DFT results

rev-vdW-DF2 run on MoReSn2S8 (space group P3m1), +2.4% uniaxial strain along [11-20] finished: density of electronic states g(E) within roughly 0.4 eV on either side of the Fermi level = 0.229 states/eV per atom
r²SCAN run on Sr2CaZr3O9 (space group P4/mmm), at 4.5 GPa (remark: doubtful) finished: m_h* (harmonic average over directions) = 1.273 mₑ